{"compound": "Fm-3m Au(111) on Ibam SiSe2(110), fit 4", "method": "r2SCAN+rVV10", "shortest interatomic distance across the interface [Å]": 2.77, "interfacial dipole [eV]": 0.906}
{"compound": "Cu(100)/ScTaO4(110) junction", "method": "r2SCAN+rVV10", "shortest interatomic distance across the interface [Å]": 2.08, "interfacial dipole [eV]": 0.517}
{"compound": "P-3m1 Ta2C(0001) on P63/mmc MoTe2(0001)", "method": "r2SCAN+rVV10", "shortest interatomic distance across the interface [Å]": 2.84, "interfacial dipole [eV]": 0.717}
{"compound": "AuSn(0001)/Sr3GaN3(0001) junction", "method": "r2SCAN+rVV10", "shortest interatomic distance across the interface [Å]": 2.18, "interfacial dipole [eV]": 2.28}
{"compound": "P6/mmm MgB2(0001) on P63mc CdS(10-10)", "method": "r2SCAN+rVV10", "shortest interatomic distance across the interface [Å]": 2.52, "interfacial dipole [eV]": 0.0303}
{"compound": "trigonal SiO2(10-10)/NaScO2(0001) junction", "method": "r2SCAN+rVV10", "shortest interatomic distance across the interface [Å]": 1.62}
{"compound": "TiSi2(001) [Cmcm]/CdSiAs2(110) junction", "method": "r2SCAN+rVV10", "shortest interatomic distance across the interface [Å]": 2.30, "interfacial dipole [eV]": 0.0771}
{"compound": "TaN(10-10) [P-62m]/Ba3V2O8(0001) junction", "method": "r2SCAN+rVV10", "shortest interatomic distance across the interface [Å]": 2.03, "interfacial dipole [eV]": 3.19}
{"compound": "Sn(110)/AlPO4(0001) junction", "method": "r2SCAN+rVV10", "shortest interatomic distance across the interface [Å]": 2.12, "interfacial dipole [eV]": 0.0197}
{"compound": "Rh(111)/SrSb2O6(11-20) junction", "method": "r2SCAN+rVV10", "shortest interatomic distance across the interface [Å]": 1.96, "interfacial dipole [eV]": -0.361}
{"compound": "CuMnAs(001)/AlP(100) junction", "method": "r2SCAN+rVV10", "shortest interatomic distance across the interface [Å]": 2.22, "interfacial dipole [eV]": -0.249}
{"compound": "TiN(100)/AgGaSe2(101) junction", "method": "r2SCAN+rVV10", "shortest interatomic distance across the interface [Å]": 2.69, "interfacial dipole [eV]": -2.67}
{"compound": "TaTe4(110)/LaN(100) junction", "method": "r2SCAN+rVV10", "shortest interatomic distance across the interface [Å]": 2.12, "interfacial dipole [eV]": 1.02}
{"compound": "GdSb(100)/MgCN2(01-12) junction, coincidence cell 2", "method": "r2SCAN+rVV10", "shortest interatomic distance across the interface [Å]": 2.61, "interfacial dipole [eV]": 1.27}
{"compound": "P-3m1 TiSe2(0001) on Fm-3m MgO(100)", "method": "r2SCAN+rVV10", "shortest interatomic distance across the interface [Å]": 3.04, "interfacial dipole [eV]": 0.258}
{"compound": "Pm-3m HoRh(110) on Cmc21 HfGeTe4(010)", "method": "r2SCAN+rVV10", "shortest interatomic distance across the interface [Å]": 2.56, "interfacial dipole [eV]": -0.543}
{"compound": "Fm-3m Ca(111) on R-3m Bi2Te3(0001)", "method": "r2SCAN+rVV10", "shortest interatomic distance across the interface [Å]": 3.03, "interfacial dipole [eV]": -0.873}
{"compound": "P63/mmc Ti2AlC(0001) on I-42d MgGeAs2(100)", "method": "r2SCAN+rVV10", "shortest interatomic distance across the interface [Å]": 2.48, "interfacial dipole [eV]": 0.824}
{"compound": "Ag(111)/Si2N2O(010) junction", "method": "r2SCAN+rVV10", "shortest interatomic distance across the interface [Å]": 2.30, "interfacial dipole [eV]": -1.09}
{"compound": "Fm-3m TaC(100) on P-3m1 BaMg2As2(10-11)", "method": "r2SCAN+rVV10", "shortest interatomic distance across the interface [Å]": 2.40, "interfacial dipole [eV]": 0.567}
{"compound": "LaZn(100)/NdNbO4(110) junction", "method": "r2SCAN+rVV10", "shortest interatomic distance across the interface [Å]": 2.44, "interfacial dipole [eV]": 1.64}
{"compound": "P63/mmc ZrNi3(10-10) on P63mc GaN(10-10)", "method": "r2SCAN+rVV10", "shortest interatomic distance across the interface [Å]": 2.09, "interfacial dipole [eV]": -1.17}
{"compound": "hexagonal NbN(10-12)/CuGaO2(01-12) junction", "method": "r2SCAN+rVV10", "shortest interatomic distance across the interface [Å]": 1.89, "interfacial dipole [eV]": 0.310}
{"compound": "Fm-3m Pb(110) on Fd-3m La2Zr2O7(110)", "method": "r2SCAN+rVV10", "shortest interatomic distance across the interface [Å]": 2.36, "interfacial dipole [eV]": 1.12}